Compound & Space group & Case & Method & Remark & Substitutional energy [eV] \\
\hline
MgTaRh2 & P4/mmm & Hf substituting for Ta, 1 in 8 & r2SCAN meta-GGA & - & -1.38 \\
tetragonal Pd$_{12}$CuSn$_3$ & P4/mmm, no. 123 & gallium at the tin position (GaSn) (site 1 of 2), on 1 of 6 sublattice sites & r2SCAN meta-GGA & - & 0.20 \\
triclinic Hf$_5$Ti$_2$C$_7$ & P$\bar{1}$, no. 2 & oxygen at the carbon position (OC) (site 2 of 4), on 1 of 14 sublattice sites & r2SCAN meta-GGA & - & -4.34 \\
tetragonal BaMnFeAs$_2$ & I$\bar{4}$m2, no. 119 & cadmium at the manganese position (CdMn), on 1 of 5 sublattice sites & r²SCAN+rVV10 & doubtful: it includes the strain energy of another functional's geometry & 0.39 \\
delafossite AgInO$_2$ & - & yttrium at the indium position (YIn), on 1 of 7 sublattice sites & PET-OMat-S (machine-learned potential) & - & -4.68 \\
orthorhombic TlGeI$_3$ & Pnma, no. 62 & magnesium at the thallium position (MgTl), on 1 of 8 sublattice sites & r2SCAN meta-GGA & - & 0.57 \\
tetragonal CdZn$_2$SSe$_2$ & I$\bar{4}$m2, no. 119 & bismuth at the selenium position (BiSe), on 1 of 10 sublattice sites & DFT-LDA & doubtful: it includes the strain energy of another functional's geometry & 3.00 \\
monoclinic Mo$_3$Al$_8$ & C2/m, no. 12 & lithium at the aluminum position (LiAl) (site 4 of 4), on 1 of 24 sublattice sites & TM & doubtful: it includes the strain energy of another functional's geometry & 1.14 \\